| Formula | Space group | Case | Method | Remark | Result |
|---|---|---|---|---|---|
| In2Nb3Zn | P4/mmm, #123 | - | DFT-LDA | - | N(E) within ~0.4 eV of EF 0.517 states/eV per atom |
| W2B (tungsten hemiboride) | I4/mcm, #140 | Pb dopant on a W site, Pb doping level: 6.25% | DFT (PBEsol) | - | N(E) within ~0.4 eV of EF 0.507 states/eV per atom |
| HfTaSi2C4 | P3m1 | (11-20) surface, 6.5 Å film | r2SCAN+SOC | - | ionization energy 4.0 eV |
| skutterudite Ge12Pt4Th | - | Au dopant on a Pt site, substituted fraction x = 1/8 | r2SCAN meta-GGA | - | N(E) within ~0.4 eV of EF 0.404 states/eV per atom |
| HfN6Zr5 | P-6m2, #187 | Mo dopant on a Zr site (site 1 of 3), substituted fraction x = 1/20 | SG4 | doubtful: it includes the strain energy of another functional's geometry | substitution energy E_sub 3.0 eV |
| CuTaZn2 | - | (110)-oriented slab, ≈8 Å thick, Cu → Au substitution at the outermost Cu sites | HSE06 hybrid DFT | - | work function φ 4.4 eV |
| MoNi2Zn | - | (110) film, about 7 Å thick, with Ti for the outermost Mo | DFT-LDA | - | work function φ 4.2 eV |
| CoRh2Ru (11-20) | R-3m, #166 | 6.6 Å thick layer | DFT (PBEsol) | - | work function φ 4.5 eV |
| Pd5Ti3 | Ibam, #72 | neutral C at an interstitial site, 32-atom supercell, Pd-rich conditions | r2SCAN+D3(BJ)-ATM | - | formation enthalpy 0.1 eV |
| CdCu4Yb | F-43m, #216 | neutral Cd-on-Yb antisite, 24-atom simulation cell | MS2 | doubtful | N(E) within ~0.4 eV of EF 0.414 states/eV per atom |
| Ga6InP7 | Imm2, #44 | neutral P monovacancy (site 4 of 4), 28 atoms per supercell, pure elements as reference | DFT (PBEsol) | - | formation enthalpy 2.5 eV |
| CsCl-type LaTl | - | - | r2SCAN+SOC | doubtful: it includes the strain energy of another functional's geometry | E_form -0.6 eV per atom |
| Mo4S5Te3 | Pm | neutral Mo-on-Te antisite (site 1 of 3), 24-atom cell, from the pure elements | HSE06+D3(BJ) | doubtful: it includes the strain energy of another functional's geometry | formation enthalpy 4.6 eV |
| BaMg2Au2 | I4/mmm | neutral Au vacancy, 25-atom cell | DFT (PBEsol) | - | N(E) within ~0.4 eV of EF 0.524 states/eV per atom |
| CIn2OY6 | Fm-3m, #225 | neutral native In interstitial, 30 atoms per supercell, pure elements as reference | r2SCAN+rVV10 | - | formation enthalpy 3.8 eV |
| Hg2S3SeZn2 (0 1 0) | Cm, #8 | 10.0 Å thick layer | DFT (PBEsol) | - | surface formation energy 0.3 J/m2 |